formula, symmetry, case, theory, remark, substitution energy E_sub [eV]
WHfSTe3, P3m1, "vanadium on the Hf site, substituted fraction x = 1/4", PET-MAD-S 1.6 (machine-learned potential), doubtful: it includes the strain energy of another functional's geometry, 1.65
Co4NiSi10, P-1, "Ir substituting for Co (site 2 of 2), 1 in 8", r2SCAN+rVV10, doubtful: it includes the strain energy of another functional's geometry, -0.06
Si (silicon), -, "Al at a substitutional site (Al_{Si}), substituted fraction x = 1/54", PBEsol, doubtful: it includes the strain energy of another functional's geometry, 0.99
TaMoSe2Te2, P3m1, "Bi substituting for Mo, 1 in 4", PET-MAD-S 1.6 (machine-learned potential), doubtful: it includes the strain energy of another functional's geometry, 3.22
GaAs (gallium arsenide), -, "Se on the As site (Se_{As}), substituted fraction x = 1/16", PET-OMat-S (machine-learned potential), -, -0.17
BeZnO2, P3m1, "Li on the Be site (Li_{Be}), substituted fraction x = 1/9", PET-OMat-S (machine-learned potential), -, 1.63
ordered Sn0.375Si0.125Ge0.5, P-43m, "Sb on the Si site (Sb_{Si}), substituted fraction x = 1/4", r2SCAN, doubtful: it includes the strain energy of another functional's geometry, 0.52
wurtzite aluminum arsenide, P6_3mc, "Te on the As site (Te_{As}), substituted fraction x = 1/24", PBEsol, doubtful, 1.20
TaNbSi2C4, P3m1, "In on the Si site (In_{Si}) (site 1 of 2), substituted fraction x = 1/8", PBEsol, -, 1.88
ordered SnS1.5Te0.5, P3m1, "Bi on the Te site (Bi_{Te}), substituted fraction x = 1/4", PBE+D3(BJ), -, 0.05
Bi3SbTe6, R3m, "Hf substituting for Bi (site 2 of 3), 1 in 12", r2SCAN+rVV10+SOC, doubtful: it includes the strain energy of another functional's geometry, -1.73
SnGe2Si3N8, C2, "In substituting for Si (site 1 of 2), 1 in 6", SevenNet-l3i5+D3(BJ) (machine-learned potential), -, 4.49
cubic BAs, F-43m, "Se substituting for As, 1 in 16", PW91, doubtful: it includes the strain energy of another functional's geometry, 2.03
Sr3Sc2Cu2O5S2, I4/mmm, "Se on the S site (Se_{S}), substituted fraction x = 1/4", SevenNet-0 (machine-learned potential), -, 0.08
Pb2CdS2Se, P3m1, "In on the Cd site (In_{Cd}), substituted fraction x = 1/4", PBE, doubtful, 0.33
ordered AlP0.75Sb0.25, P1, "Ge on the P site (Ge_{P}) (site 2 of 3), substituted fraction x = 1/12", r2SCAN, -, 2.14
Mg4P2Se, P4/mmm, "Te on the Se site (Te_{Se}), substituted fraction x = 1/4", LDA, -, 1.44
wurtzite MgO, P63mc, "Al substituting for Mg, 1 in 18", PET-MAD-S 1.6 (machine-learned potential), -, 0.05
Ti3InN4, Pm-3m, "C on the N site (C_{N}) (next to 6 Ti), substituted fraction x = 1/16", MACE-MPA-0 (machine-learned potential), -, 1.31
SiGeN2O, P21, "In substituting for Ge, 1 in 6", PET-OMat-S (machine-learned potential), -, 1.93
CdCl2, C2/m, "Zn substituting for Cd, 1 in 12", PET-OMat-S+D3(BJ) (machine-learned potential), -, 0.11
CuFeTi2O6, R3, "Ga on the Ti site (Ga_{Ti}) (site 2 of 2), substituted fraction x = 1/8", PBEsol, -, 4.37
trigonal GST-147, -, "Pb on the Sb site (Pb_{Sb}) (site 2 of 2), substituted fraction x = 1/16", r2SCAN+rVV10, doubtful: it includes the strain energy of another functional's geometry, -0.53
cubic perovskite barium zirconate, -, "Sn on the Zr site (Sn_{Zr}), substituted fraction x = 1/8", PET-OMAD-S (machine-learned potential), -, 5.16